DFT results

low-cristobalite SiO2(101) (single-silanol coverage: 4.9 nm⁻²), band of the antisymmetric Mo-Cl stretch of Cl bonded to Mo (mixed with the skeletal bend at Mo bonded to two Cl, N and two O; one mode per cell) at the reacting site after the step O-MoOCl3* + NH3 → O-MoOCl2(NH2)* + HCl (earlier: MoOCl4 binds at O-H and loses Cl as HCl), cell area 1.6 nm² / rev-vdW-DF2 (remark: the product may have lower forms) / mean internuclear distance r of the bonds taking part in the stretch 2.398 Å
zinc-blende ZnSe (F-43m, #216), Se-on-Zn antisite defect (SeZn), spin magnetic moments of 0 and 1 μB in charge states +2 and +1, respectively / r2SCAN + one-dimensional multiphonon theory with HSE06 coupling (remark: a lower electronic state was found; the carrier changes its orbital on the way; one charge would lose its carrier to a band; such values missed their lab check badly, and real capture can be far faster) / hole-capture cross section of the +1 charge state at 300 K, direct multiphonon process 4.8e-21 cm²
the reaction CH3C* → CH2C* + H* on Co/Si-terminated CoSi2(110) / optB88-vdW//rev-vdW-DF2 (remark: the same calculation in rev-vdW-DF2 missed its lab check) / energy barrier for the surface reaction from the adsorbed initial state 1.04 eV
w-aluminium nitride, B–N defect pair (B(Al)–N(i)), charge +2, Cs symmetry, local vibrational mode: the 5th highest of 5, in a phonon gap / r2SCAN meta-GGA (remark: its lab check passed, but had no case like this) / harmonic vibrational frequency shift on substituting ¹⁰B for the defect's ¹¹B 3.4 1/cm
metal-insulator-metal stack (monoclinic HfO2(010), Mo(110) electrodes, O excess of 5.6 atoms/nm²), O atom (bonded to 2 Hf at 2.08 Å and 2 Mo at 2.27 to 2.41 Å; 2.4 Å from the defect's centre; 1.9 Å into the monoclinic HfO2(010) from the electrode's outer plane) at an O vacancy (4.3 Å into the monoclinic HfO2(010) from the electrode's outer plane) in a stack / LAK ΔSCF on r2SCAN geometries (remark: atoms' shifts narrowly missed their lab check; one small model of the interface; a lower structure may be missing; the oxide's binding energies are probably too high) / O 1s XPS peak position in binding energy (EF = 0, calibrated to one measured peak) 530.71 eV
H3PO4-mediated Zn–S bond scission in the ZnS model cluster Zn(OH)(H2O)2-SH in water, 3 added explicit waters, c(etchant) = 1 mol/L, via initial addition of the new group to the metal / LC-ωPBE-D3(BJ)/SMD//B3LYP-D4 (remark: this method missed its lab check; includes the metal's uptake of water; the metal may hold too few waters) / G_rel of the reactant complex (RC) at 25 °C, with the infinitely separated reactants set to zero -37.8 kJ/mol / ΔG_TS1 relative to the sum of the isolated reactants (Zn–O bond making, T = 25 °C) -20.9 kJ/mol / ΔG(separated reactants → intermediate) at 25 °C, with the bond still intact and a new ligand other than water on the metal -59.0 kJ/mol / Gibbs energy of the Zn–S cleavage transition state (TS2) at 25 °C measured from the reactants at infinite separation -0.1 kJ/mol / G(product complex) − G(separated reactants) at 25 °C -9.6 kJ/mol
(OH + H)/Ge(100)-(2×1) (one pair per dimer, all OH on one side of the row), C atom (in C11H24HfN3; bonded to 3 H and N; one of 6 alike) of reacted HfCp(NMe2)3 (turned into C11H24HfN3 (with H from the slab, on O)), surface coverage 0.78 nm⁻² / r2SCAN ΔSCF on r2SCAN+rVV10 geometries (remark: not checked against measurements; other products may be lower) / C 1s CLS (reference: C bonded to 3 H and 1 N in CpHf(NMe2)3 gas) -0.68 eV / initial-state contribution to the C 1s core-level shift relative to C bonded to 3 H and N in gas-phase HfCp(NMe2)3 0.46 eV / relaxation contribution to the C 1s XPS chemical shift relative to carbon bonded to 3 H and one N in gas-phase tris(dimethylamido)cyclopentadienylhafnium -1.14 eV
reaction Ta(CH3)3Cl2* → Ta(CH3)2Cl2* + CH3* on Si-terminated TaSi2(10-12) whose surface already holds 6.5 CH3 per nm², surface cell area 1.53 nm² / r2SCAN+rVV10//rev-vdW-DF2 (remark: the same calculation in rev-vdW-DF2 missed its lab check on clean surfaces' barriers; the surface itself rearranges; the layer rearranges into a higher form than its reference, and a lower one may exist) / energy barrier for the surface reaction from the adsorbed initial state 1.33 eV / apparent activation barrier, referenced to the gas-phase reactant 0.76 eV
W on Ga's site with added H near the interface of amorphous Al2O3 on β-Ga2O3(-201), site 0.3 Å deep in the β-Ga2O3 layer from interface 1 / HSE06 hybrid DFT (remark: one site in one model; the passivant doesn't stay bonded at the defect; this method missed its lab check) / Fermi-contact term A_iso for W-183, atom of highest spin density, q = +3 26.8 MHz
cubic Rh (elemental rhodium) (Fm-3m, #225), atomic C_ads on the (111) face, stepped (332) slab, no reconstruction, step type: B (close-packed, triangular microfacet), terrace width: 12.3 Å, coverage: 1 C per 8.0 Å of step, site: step, Rh coordination: 1 edge + 1 terrace + 2 foot / DFT (PBEsol) / height h above the ideal (unrelaxed) step edge -0.99 Å / lateral position relative to the bulk-terminated step edge (lower-terrace side positive) 1.57 Å / minimum C-Rh distance 1.92 Å
gas-phase conversion of WCl5F to WCl4F2 via protonolysis by HF with release of HCl / transition-state theory with Eckart tunneling on PBE0-D3(BJ)//ωB97X-D3(BJ) (remark: the same calculation in ωB97M-V missed its lab check on rates) / log10 of the bimolecular rate constant in cm³/(molecule·s) at 100 °C (high-pressure limit) -24.5 / log10 of the bimolecular rate constant in cm³/(molecule·s) at 200 °C (high-pressure limit) -22.1 / log10 of the bimolecular rate constant in cm³/(molecule·s) at 300 °C (high-pressure limit) -20.5 / log10 of the bimolecular rate constant in cm³/(molecule·s) at 400 °C (high-pressure limit) -19.4
(V_N + F) near the interface of polar-oriented GaN with overlying SiO2, 5.9 Å inside GaN from interface 2, SiO2/GaN on the (000-1) N face / HSE06 hybrid DFT (remark: one site in one model; an unsure charge correction; not checked against measurements) / binding energy (BE) relative to gas-phase atomic F (EF − E_VBM = 0 in GaN, positive means bound) 5.49 eV
amorphous In-Ga-Zn oxide (In:Ga:Zn = 1:3:6), O atom (neighbours Zn at 1.90 Å (which has 3 O), Zn at 1.93 Å (3 O), Zn at 1.99 Å (4 O), Zn at 2.08 Å (4 O); H at 2.29 Å; 1.85 Å from the defect) at an O vacancy with one H 4.0 Å away (charge 0; as H on metal; the missing O was bonded to 1 Ga and 3 Zn; the metals nearest to the vacant site are Zn at 1.6 Å, Zn at 1.7 Å, Zn at 1.8 Å, Zn at 3.5 Å and Zn at 3.5 Å) / r2SCAN meta-GGA (remark: not checked against measurements; a learned potential made the glass; this form is never the stable one in HSE06) / ¹⁷O isotropic hfcc -43.9 MHz / smallest-magnitude principal value of the ¹⁷O hyperfine tensor -23.5 MHz / intermediate-magnitude principal value of the ¹⁷O hyperfine tensor -23.7 MHz / ¹⁷O HFC tensor principal value of greatest magnitude -84.6 MHz
Ir(111) with a quarter monolayer of O adsorbed at fcc hollows in a (2×2) pattern, I atom (bonded to Ti, and to Ir of the surface) of intact adsorbed TiI4, surface coverage 0.98 nm⁻² / PBEsol ΔSCF on r2SCAN+rVV10 geometries (remark: not checked against measurements; at best metastable, as a reacted form is lower; a bond of the surface opens) / core-level I 3d5/2 binding-energy shift (relative to I bonded to Ti in gaseous titanium tetraiodide, after adding the adsorbate-free surface's work function) -1.52 eV
Si(100)-(2×1) with one F on each dimer atom and adsorbed RuO4, 0.85 intact molecules per nm² / r2SCAN+rVV10 (remark: at best metastable, as a reacted form is lower in r2SCAN+rVV10) / Q_Bader(adsorbate), net -0.02 e / vacuum level shift upon adsorption -0.10 eV
freestanding AlN thin film with (0001) orientation and 7 cation layers derived from the wurtzite structure (P63mc), 2×2 cell, 3 pairs of OH⁻ (+ face) and H⁺ (− face), 1 Al → Ga per 33 Å² cell, dopants in the outermost cation plane at the + face / LDA on r2SCAN+rVV10 geometries (remark: not checked against measurements; sensitive to the arrangement of H) / vacuum-level offset of the doped film minus that of the undoped film (positively polarized surface relative to negatively polarized surface) 0.02 eV
amorphous mixed oxide of indium, gallium and zinc in the atomic proportions 3:1:1, Zn atom (bonded to 4 O; to 5 O without the defect; 2.57 Å from the defect) at an O vacancy with one H 3.6 Å away (charge -1; as H on metal; the missing O was bonded to 2 In and 1 Zn; the metals nearest to the vacant site are In at 1.6 Å, In at 2.1 Å, In at 2.2 Å, Zn at 2.6 Å and Zn at 3.1 Å) / r2SCAN meta-GGA (remark: such values missed their lab check; a learned potential made the glass; it may ionize in a larger cell; metals trap two of the electrons, and in HSE06 such forms are almost never as stable as charge +1; the sign means little, as η is near 1) / ⁶⁷Zn quadrupole coupling C_Q (eQV_zz/h) -23.1 MHz / ηQ 0.93
Si-C bond-breaking step in wet etching of low-k OSG (modeled by the Si(OH)3-CH3 cluster) by aqueous F⁻, 4 additional explicit H₂O, etchant at 1 mol L⁻¹, associative reaction path / B3LYP-D4/C-PCM (remark: this method missed its lab check) / rise in G at 25 °C evaluated between the same two points as the ωB97M-V barrier 185.3 kJ/mol
tetragonal ordered AlSb0.5As0.5 (No. 115), substitutional Br on the As site, an ordered alloy / DD-RSH-CAM (remark: a further charge may be stable) / highest stable charge state 2 e / minimum stable charge state 0.00 e
monoclinic hafnium(IV) oxide, Mg–Zr defect pair (MgHf–ZrHf), charge -1, spin 1/2, about C1 symmetry, nucleus: Mg with 6 O at 2.02 to 2.24 Å, part of the defect, 2.17 Å from the atom with the most spin / HSE06 hybrid DFT (remark: this charge is never the stable one; the isotropic part lacks core polarization) / isotropic part of the ²⁵Mg hyperfine tensor 1.96 MHz / b(²⁵Mg) = (A∥ − a)/2 -0.25 MHz
the aqueous equilibrium [Fe(H2O)6]²⁺ + Br⁻ ⇌ [FeBr(H2O)5]⁺ + H2O / LC-ωPBE-D3(BJ)/SMD//B3LYP-D4 with no outer waters (remark: the same calculation in ωB97M-V/SMD missed its lab check; the method's mean absolute error on like measurements is 10.4 log units) / log K for binding at 25 °C 6.8
Au_1 on Pt(100) / transition-state theory on PBEsol with r2SCAN+rVV10's prefactor (remark: the same calculation in r2SCAN+rVV10 missed its lab check on barriers; the prefactor is assumed, and may be tenfold off) / atomic exchange rate per path, adatom with surface atom, at 25 °C 0.72 s⁻¹ / atomic exchange rate per path, adatom with surface atom, at 100 °C 230 s⁻¹ / atomic exchange rate per path, adatom with surface atom, at 250 °C 160000 s⁻¹ / atomic exchange rate per path, adatom with surface atom, at 400 °C 6.1e+06 s⁻¹
surface step CH2NCCH* → CHCN* + CH2* on aluminum/copper-terminated η2-CuAl(001), cell axes b < c < a / r2SCAN+rVV10//rev-vdW-DF2 (remark: not checked against measurements) / reaction energy relative to isolated adsorbed species, without coadsorbate interactions -0.36 eV
the reaction Al(CH3)2Cl* → Al(CH3)Cl* + CH3* on Al/Sc-terminated Al3Sc(111) precovered with 7.7 Br per nm², 1.16 nm² cell / RPBE//rev-vdW-DF2 / apparent activation barrier, referenced to the gas-phase reactant 3.12 eV